First-principles data

We ran rev-vdW-DF2 on GeBiSbSe4 [Pm] and found that its mixing enthalpy with respect to R3m GeBi$_{2}$Se$_{4}$ and R3m GeSb$_{2}$Se$_{4}$ is 0.831 meV atom⁻¹.